DFT results

r²SCAN gives a neutral vacant silver site in CaAg<sub>2</sub>ZnF<sub>8</sub> (space group C2/m, monoclinic) (24-atom host supercell) a mean outward NN displacement Δr around the defect of 0.186 Å and a max. displacement of host atoms of 1.003 Å.

r²SCAN predicts that a neutral vacant indium site (site 3 of 3) in ordered In<sub>0.375</sub>Ga<sub>0.625</sub>As (space group P1, triclinic) (32-atom host supercell) has a mean outward NN displacement Δr around the defect of -0.315 Å and a max. displacement of host atoms of 0.459 Å.

HSE gives a neutral In-on-Al antisite in InGa2Al2N5 (space group Imm2) (30-atom cell) a mean outward NN displacement Δr around the defect of 0.200 Å and a max. displacement of host atoms of 0.211 Å.

r2SCAN+rVV10 gives a neutral vacant tungsten site (site 1 of 3) in WSe<sub>2</sub> (space group P-6m2, hexagonal) (36-atom host supercell) a mean outward NN displacement Δr around the defect of 0.007 Å and a max. displacement of host atoms of 0.067 Å.

r²SCAN predicts that a neutral Ga vacancy (site 2 of 2) in In2Ga3P5 (space group C2) (30-atom cell) has a mean outward NN displacement Δr around the defect of -0.148 Å and a max. displacement of host atoms of 0.241 Å.

r²SCAN gives a neutral niobium-on-germanium antisite defect (next to 8 Nb and 2 Ta) in TaNb<sub>4</sub>Ge<sub>3</sub> (space group C2/c, monoclinic) (32-atom host supercell) a mean outward NN displacement Δr around the defect of 0.040 Å and a max. displacement of host atoms of 0.142 Å.

r²SCAN predicts that a neutral ruthenium-on-aluminum antisite defect (site 1 of 3) in Ru<sub>4</sub>FeAl<sub>5</sub> (space group P4/mmm, tetragonal) (40-atom host supercell) has a mean outward NN displacement Δr around the defect of 0.015 Å and a max. displacement of host atoms of 0.057 Å.

r²SCAN predicts that a neutral phosphorus-on-indium antisite defect in InGa<sub>2</sub>P<sub>3</sub> (space group P2, monoclinic) (24-atom host supercell) has a mean outward NN displacement Δr around the defect of -0.108 Å and a max. displacement of host atoms of 0.220 Å.